DFT results

Calculations on Mg on Si's site next to P on Si's site in α-quartz SiO2 (P3221) (charge 0, spin 1/2, about C1 symmetry, nucleus: O with 1 Si at 1.56 Å and 1 Mg at 1.83 Å, 3.05 Å from the atom with the most spin) with PBEsol on HSE06 geometries (remark: HSE06, which gave the structure, may spread the hole too far) yield an isotropic ¹⁷O hyperfine coupling a of -2.60 MHz, an axial ¹⁷O hyperfine coupling b (A∥ = a + 2b) of -16.9 MHz, a quadrupole coupling eQVzz/h of ¹⁷O of -1.63 MHz and a net spin on the atom (in its Voronoi cell) of 0.116 electrons. With PBEsol on HSE06 geometries, we obtain for Ni(Hf) in monoclinic hafnia (charge +1, spin 1/2, about C1 symmetry, nucleus: O with 3 Hf at 2.03 to 2.16 Å, 3.01 Å from the atom with the most spin) (remark: a lower, rearranged state exists; the ground state is unsure) an isotropic ¹⁷O hyperfine coupling a of -1.87 MHz, an axial ¹⁷O hyperfine coupling b (A∥ = a + 2b) of -5.55 MHz, a quadrupole coupling eQVzz/h of ¹⁷O of -0.95 MHz and a net spin on the atom (in its Voronoi cell) of 0.034 electrons.